First-principles data

ScZrZn₄Ga₂ (P6̄m2) / PBEsol / second-order elastic constant C33 149.9 GPa / second-order elastic constant C44 46.94 GPa / Hill-averaged Poisson ratio 0.329 / longitudinal sound velocity v_l (polycrystalline) 4.652 km s⁻¹ / speed of sound (shear waves, polycrystal) 2.350 km s⁻¹ / Debye temperature from elastic wave velocities 309.1 K